Calculated properties

1. TaMo3Se6Te2 in Cm, monoclinic: HISS electronic density of states near the Fermi level (within about 0.4 eV) 0.277 states/eV per atom
2. NiCo2HfO6 in R3, rhombohedral, +0.8% biaxial strain in the (0001) plane: DFT-HSE06 (remark: doubtful) reciprocal of the direction-averaged inverse hole effective mass 6.127 mₑ
3. PbCd2ZnSe4 in Cm, -0.8% biaxial strain in the (010) plane: DFT-HSE06 calculated lowest direct band-gap energy E_dir 2.007 eV, ΔE vs. the undeformed cell 0.886 meV atom⁻¹, direction-averaged in-plane stress σip (positive for tension) -0.513 GPa
4. Rh2Al3 in Fddd, orthorhombic: DFT-r2SCAN electronic density of states near the Fermi level (within about 0.2 eV) 0.253 states/eV per atom, total energy with respect to the I4/mmm structure 32.24 meV atom⁻¹
5. La2Pt4InSi3 in P-4m2, tetragonal, +2% biaxial strain in the (001) plane, other dimensions held: DFT-r2SCAN electronic density of states near the Fermi level (within about 0.2 eV) 0.474 states/eV per atom, ΔE vs. the undeformed cell 13.91 meV atom⁻¹, direction-averaged in-plane stress σip (positive for tension) 5.349 GPa
6. ZnRhSi2 in P4/nmm, tetragonal: DFT-HSE06 formation enthalpy -0.39 eV/atom
7. Mg2Cd3SeTe4 in I4mm, tetragonal: rSCAN electronic density of states near the Fermi level (within about 0.2 eV) 0.241 states/eV per atom
8. MnFeCoNi in R3m, rhombohedral, +4.5% biaxial strain in the (0001) plane: PBEsol+DMFT largest lasting magnetic moment of any d shell in the paramagnetic regime 2.300 Bohr magnetons, largest unscreened (instantaneous) d-shell local moment 2.890 Bohr magnetons
9. La2Al2Ge in Cmcm, orthorhombic: MS1 electronic density of states near the Fermi level (within about 0.2 eV) 0.704 states/eV per atom
10. TiCo2P2 in I4/mmm, tetragonal: DFT-PBEsol density 6.442 g/cm^3, avg. NN distance rNN 2.278 Å, lattice parameter along the a axis 3.570 Å, length of lattice vector c 9.212 Å, average Ti-site bond length (16 nearest neighbors) 2.831 Å
11. MgCd2Hg2Te5 in I-4m2, tetragonal: MS2 calculated energy band gap 0.47 eV
12. W5SiN6 in P3m1, trigonal: HISS+SOC cell volume per atom 11.0 Å³/atom
13. Mo4CrAlN2 in P-6m2: MACE-MPA-0 (machine-learned potential) (remark: doubtful: it relaxed to a cell whose proportions differ from the given one's by over 8%) cell volume per atom 12.7 Å³/atom
14. CuB2GeO6 in R-3, rhombohedral: MACE-MPA-0 (machine-learned potential) single-crystal elastic constant C11 322.5 GPa, single-crystal elastic constant C12 141.5 GPa, single-crystal elastic constant C13 74.21 GPa, single-crystal elastic constant C33 223.6 GPa, single-crystal elastic constant C44 -3.80 GPa
15. cubic perovskite BaNbO3, at 2 GPa: SCAN electronic density of states near the Fermi level (within about 0.2 eV) 0.251 states/eV per atom
16. NaLi2Y3S6 in C2/m, monoclinic: r²SCAN+SOC formation enthalpy -2.15 eV/atom